Formula, Symmetry, Method, Result
tetragonal AgFeGa, P4/nmm, r2SCAN+SOC, iron orbital moment m_orb for S ∥ c 0.047 μ_B; gallium orbital moment m_orb for S ∥ c -0.002 μ_B; Fe orbital magnetic moment (spin quantization axis along a) 0.049 μ_B; Ga orbital magnetic moment (spin quantization axis along a) -0.002 μ_B
tetragonal FePd₆Zr, P4/mmm, r2SCAN+SOC, zirconium orbital moment m_orb for S ∥ c -0.001 μ_B; iron orbital moment m_orb for S ∥ c 0.064 μ_B; Zr orbital magnetic moment (spin quantization axis along a) 0.003 μ_B; Fe orbital magnetic moment (spin quantization axis along a) 0.061 μ_B
tetragonal Co₃ScZr₂, P4/mmm, r2SCAN+SOC, scandium orbital moment m_orb for S ∥ c -0.008 μ_B; zirconium orbital moment m_orb for S ∥ c -0.015 μ_B; Sc orbital magnetic moment (spin quantization axis along a) -0.010 μ_B; Zr orbital magnetic moment (spin quantization axis along a) -0.013 μ_B
tetragonal CoCr₃Ir₄, I4/mmm, r2SCAN+SOC, iridium orbital moment m_orb for S ∥ c 0.040 μ_B; Ir orbital magnetic moment (spin quantization axis along a) 0.034 μ_B
tetragonal Co₂FeMn, P4/mmm, r2SCAN+SOC, manganese orbital moment m_orb for S ∥ c 0.012 μ_B; iron orbital moment m_orb for S ∥ c 0.048 μ_B; Mn orbital magnetic moment (spin quantization axis along a) 0.013 μ_B; Fe orbital magnetic moment (spin quantization axis along a) 0.049 μ_B
cubic CoGaRhZr, F4̄3m, r2SCAN+SOC, rhodium orbital moment m_orb for S ∥ c 0.015 μ_B
tetragonal Au₃FePd₄, P4/mmm, r2SCAN+SOC, iron orbital moment m_orb for S ∥ c 0.057 μ_B; palladium orbital moment m_orb for S ∥ c 0.016 μ_B; Fe orbital magnetic moment (spin quantization axis along a) 0.065 μ_B; Pd orbital magnetic moment (spin quantization axis along a) 0.018 μ_B
AgFeF4, Cmcm, r2SCAN+SOC, orbital moment of Fe with magnetisation in the [0.04 1 0] direction 0.014 μ_B; iron orbital moment m_orb for S ∥ c 0.013 μ_B
monoclinic AlNi₄Pt, C2/m, r2SCAN+SOC, Pt orbital moment for magnetization along [104] 0.037 μ_B
MnCoAl2, P4/mmm, r2SCAN+SOC, manganese orbital moment m_orb for S ∥ c 0.020 μ_B; cobalt orbital moment m_orb for S ∥ c 0.028 μ_B; Mn orbital magnetic moment (spin quantization axis along a) 0.020 μ_B
monoclinic AuCrPd₄, C2/m, r2SCAN+SOC, orbital moment of Cr with magnetisation in the [0.23 0 1] direction 0.010 μ_B; Cr orbital moment for magnetization along the b axis 0.017 μ_B
tetragonal Fe₄Hf₅Ta, P4/mmm, r2SCAN+SOC, tantalum orbital moment m_orb for S ∥ c -0.028 μ_B; Ta orbital magnetic moment (spin quantization axis along a) -0.011 μ_B
orthorhombic Mn₂SnZr₂, Cmmm, r2SCAN+SOC, manganese orbital moment m_orb for S ∥ c 0.007 μ_B; orbital moment of Mn with magnetisation in the [1 0.42 0] direction 0.002 μ_B
rhombohedral Co₈MnY₃, R3m, r2SCAN+SOC, manganese orbital moment m_orb for S ∥ c 0.014 μ_B; Mn orbital magnetic moment (spin quantization axis along a) 0.012 μ_B
monoclinic lithium vanadium oxyfluoride, C2/m, r2SCAN+SOC, orbital moment of V with magnetisation in the [1 0 0.42] direction -0.030 μ_B
orthorhombic AgCrPd₄, Pmmm, r2SCAN+SOC, Cr orbital magnetic moment (spin quantization axis along a) 0.032 μ_B; Cr orbital moment for magnetization along the b axis 0.011 μ_B